| formula | symmetry | case | functional | remark | result |
|---|---|---|---|---|---|
| hexagonal β-CCuNS | - | Zr-on-Cu substitution (Zr_Cu), substitution level 1/8 | r2SCAN | - | a 3.817 Å; length of lattice vector c 11.12 Å; mean dopant–nearest-neighbour distance 2.132 Å; relative change in volume per atom 3.394 % |
| ZrRhCuSi2 | I-4m2 | (100) surface, 5.6 Å film | r2SCAN | - | electronic DOS in a window of about ±0.2 eV centered on the Fermi energy 0.857 states/eV per atom |
| SrCaSi4 | P-3m1 | Cd substituting for Ca, 1 in 4 | HSE06 | doubtful: it includes the strain energy of another functional's geometry | ΔE_sub 2.30 eV |
| SrAu2Al2 | P4/nmm | (100) surface, 4.4 Å film | WC | - | electron work function 2.97 eV |